DFT results

The reaction Sn* + 2 Al(CH3)3(g) → [2 Al in Sn's place, with 2 CH3 adsorbed]* + Sn(CH3)4(g) at a top Sn atom (originally bonded to 5 O) on clean SnO₂(110) (rutile) (1.29 nm² cell) was studied in HSE06-D3(BJ)//r2SCAN+rVV10 (remark: not checked against measurements; a state may be metastable; sensitive to the slab's thickness), where its calculated reaction energy of the conversion reaction equals -8.02 eV.

Within rev-vdW-DF2, a 4-layer stack of GaS in AbbA BccB AbbA BccB stacking (sites lettered from the bottom, anions in capitals) (remark: not checked against measurements) is found to have a difference in mean electrostatic potential at the atomic sites (layer 2 minus layer 1, counted from the bottom) of -9.0 mV, a difference in mean electrostatic potential at the atomic sites (layer 3 minus layer 2, counted from the bottom) of 16.1 mV and a difference in mean electrostatic potential at the atomic sites (layer 4 minus layer 3, counted from the bottom) of -22.7 mV.

the reaction Ti(N(CH3)2)2(NH3)* → Ti(N(CH3)2)(NH3)* + N(CH3)2* on N/Ti-terminated TiN(100) was studied in r2SCAN+rVV10//rev-vdW-DF2 (remark: this method puts whole depositions too far uphill), where its reaction energy E_rxn, non-interacting separate adsorbates equals 1.44 eV.

The reaction SiH2Cl2(g) → SiH2Cl* + Cl* (dissociative adsorption) at the two atoms of one dimer (bare Si and bare Si) on otherwise hydrogen-covered Si₀.₇₅Ge₀.₂₅(001)-(2×1) surface, epitaxially strained to the Si lattice parameter (−1.0%) (2.36 nm² cell) was studied in transition-state theory on r2SCAN+rVV10 (remark: this method missed its lab check on barriers; one random arrangement of the alloy), where its common logarithm of the rate constant in s⁻¹ for the adsorbed reactant to cross the barrier at 800 °C equals 11.5 and its common logarithm of the rate constant in s⁻¹ for the adsorbed reactant to cross the barrier at 1000 °C equals 11.5.

Within TASK, PPd₅Zn (No. 123) (remark: not checked against measurements) is found to have a total Fermi surface area, summed over both spins of 19.9 Å⁻², an average Fermi velocity of 7.38 ×10⁵ m/s and a DOS at E_F of 0.260 states/(eV atom).

anatase TiO2 ((100) film at +1% biaxial strain, space group Imma) was studied in DFT-LDA (remark: not checked against measurements), where its elastic strain energy relative to the stress-free state equals 6.6 meV per formula unit and its ⟨σ_∥⟩ (tension positive) equals 3.0 GPa.

Within HSE06 hybrid DFT, Hg replacing Si (HgSi) in low quartz (O₂Si) (in its lowest form at each charge) (remark: a doubtful state; depends on the cell's size; not checked against measurements) is found to have a lowest principal elastic dipole moment at charge 0 (positive sign: defect expands the lattice) of -6.1 eV, a second-largest principal component of the elastic dipole tensor for charge state 0 (positive if the defect expands the lattice) of 10.9 eV and a highest principal component of the elastic dipole tensor, P_max (charge state 0, positive for expansion of the host) of 20.2 eV.

wurtzite AlN with 8.33% Sc on the cation sublattice (stress-free, one quasi-random Al44Sc4N48 cell) was studied in HSE06 hybrid DFT, where its ε_⊥^S (static, E ⊥ c) equals 8.11 and its static dielectric constant parallel to c at constant strain, ε_∥^S equals 9.95.